DFT results

crystal	space group	case	functional	remark	result	observed
ZnNi2Sc3	P4/mmm, tetragonal	(100) biaxial strain, ε = -1.2%	HSE06 hybrid DFT	-	density of states within about 0.2 eV of the Fermi level 0.510 states/eV per atom; energy relative to the unstrained cell 1.766 meV/atom; mean in-plane stress, positive in tension -1.427 GPa	-
Ca3SrS4	P4/mmm, tetragonal	-	r2SCAN meta-GGA	-	volume 24.4 Å³/atom	-
Ru6WNbSi4	I4/mmm, tetragonal	-	DFT (PBEsol)	-	lattice constant a 4.078 Å; lattice constant c 18.98 Å; density 10.48 g/cm³; mean distance to the nearest neighbour 2.521 Å; shortest distance from Nb to its first shell of neighbours 2.762 Å; longest distance from Nb to its first shell of neighbours 3.234 Å	-
TiMnTe4	P-3m1	+0.75% shear strain between [11-20] and [0001]	rVV10	without LO-TO splitting	highest zone-center phonon 258 cm-1	-
ZnLi2BrCl3	Cm, monoclinic	-	SG4	-	shear modulus (Hill average) 6.47 GPa; Young's modulus (Hill average) 16.92 GPa; highest zone-centre vibration of the computed cell 351.7 cm⁻¹; energy of mixing from Li2ZnBr4 and Li2ZnCl4 in the P-42m structure 1.221 meV/atom; Poisson's ratio (Hill average) 0.307; longitudinal speed of sound in a polycrystal 2.981 km/s	-
InCdIr4Sr4Si2	I4mm, tetragonal	-	r2SCAN meta-GGA	-	density 7.944 g/cm³; mean distance to the nearest neighbour 2.705 Å; lattice constant a 6.163 Å; lattice constant c 15.44 Å; mean distance from In to its 4 nearest neighbours 2.712 Å; mean distance from Cd to its 4 nearest neighbours 2.782 Å	-
NaS	P-1	on the lattice of NaSe	TASK	-	theoretical smallest direct gap 2.889 eV	-
Zn2AgPd	Fm-3m, cubic	-	r2SCAN meta-GGA	-	lattice constant a 6.168 Å; density 9.769 g/cm³; mean distance to the nearest neighbour 2.671 Å	-
A15 V3Pd	Pm-3n	-	BEEF-vdW	-	formation energy -0.08 eV/atom	-
CoGe2	Cmce	+3.6% shear strain between [001] and [100]	HSE06 hybrid DFT	-	theoretical band gap 0.00 eV	unstrained CoGe2 (phase not stated): band gap = 0 eV (metallic, no gap)
Rb2FeBr4	I4/mmm	-	r2SCAN+rVV10	not the ground state	largest spin moment on one atom 3.642 μB	-
InZnScLu	I4/mmm, tetragonal	(110) biaxial strain, ε = -3%	r2SCAN meta-GGA	-	lattice constant a 4.952 Å; lattice constant c 13.76 Å; density 7.897 g/cm³; mean distance to the nearest neighbour 2.970 Å; shortest distance from In to its first shell of neighbours 3.070 Å; longest distance from In to its first shell of neighbours 3.624 Å	-
ZnCdSi2SbP3	P1, triclinic	P = 8 GPa	DFT-LDA	-	volume 19.5 Å³/atom	-
BiLuO4	C2/c, monoclinic	-	HSE06 hybrid DFT	-	mean distance from the Lu site to its 6 nearest neighbours 2.288 Å	-
W5Ta	Cmmm, orthorhombic	-	HSE06 hybrid DFT	-	density of states within about 0.2 eV of the Fermi level 0.261 states/eV per atom; shear modulus (Hill average) 146.2 GPa; Young's modulus (Hill average) 379.1 GPa; Poisson's ratio (Hill average) 0.296; longitudinal speed of sound in a polycrystal 5.168 km/s; transverse speed of sound in a polycrystal 2.781 km/s	-
ScInCu2O4	P2/m, monoclinic	-	DFT (PBEsol)	without LO-TO splitting	highest zone-center phonon 672 cm-1	-
PtTa5	C2/m, monoclinic	-	DFT (PBEsol)	without LO-TO splitting	highest zone-center phonon 186 cm-1	-
AgIn2SbTe2	I-4m2	-	rev-vdW-DF2	-	volume 35.7 Å³/atom	-
InCu2BSe4	I-4, tetragonal	-	DFT (PBEsol)	-	volume 20.1 Å³/atom	-
AlGa3P4	Pm, monoclinic	-	PBE0-1/3	-	theoretical band gap 3.37 eV	-
In3Sc2YN6	P-3m1, trigonal	-	rVV10	-	volume 13.1 Å³/atom	-
AgCsC2	P4/mmm, tetragonal	-	RPA@r2SCAN	-	formation energy 0.29 eV/atom	-
SrNiZnAl2	I4mm	-	PET-OMat-S (machine-learned potential)	without LO-TO splitting	highest zone-center phonon 284 cm-1	-
Ni3Co	R-3m, rhombohedral	-	DFT (PBEsol)	without LO-TO splitting	highest zone-center phonon 310 cm-1	-
BiLiRb2	Cmcm, orthorhombic	ε_biax = +2% in the (001) plane, all other strains zero	DFT-LDA	-	energy relative to the unstrained cell 2.920 meV/atom; mean in-plane stress, positive in tension 0.642 GPa	-
In2Rh	Fm-3m, cubic	-	PET-OMAD-S (machine-learned potential)	-	shear modulus (Hill average) 27.24 GPa; Young's modulus (Hill average) 74.95 GPa; elastic constant C11 138.9 GPa; elastic constant C12 81.59 GPa; elastic constant C44 26.34 GPa; Poisson's ratio (Hill average) 0.376	-
lanthanum indate	P6_3/mmc, hexagonal	-	HSE06 hybrid DFT	-	theoretical smallest direct gap 3.975 eV	-
ZnAg3La	Cm, monoclinic	-	r2SCAN+SOC	-	density of states within about 0.2 eV of the Fermi level 0.474 states/eV per atom	-
titanium trialuminide	Pmmm, orthorhombic	in the NiAl3 lattice	DFT (PBEsol)	-	density of states within about 0.2 eV of the Fermi level 0.503 states/eV per atom; mean Fermi velocity 3.452 10⁵ m/s; Drude plasma energy (mean over directions) 4.019 eV; resistivity times mean free path, ρλ (mean over directions) 15.00 10⁻¹⁶ Ω m²	-
CdZnO2	P4/mmm, tetragonal	uniaxial strain ε = +3.6% along [001]	DFT (PBEsol)	without LO-TO splitting	highest zone-center phonon 427 cm-1	-
InY5N6	P2/m, monoclinic	-	vdW-DF2	-	electron effective mass 0.28 m_e	-
GaCo3Sc2	R-3m, rhombohedral	uniaxial strain ε = +0.5% along [1-100]	TASK	-	density of states within about 0.2 eV of the Fermi level 1.114 states/eV per atom	-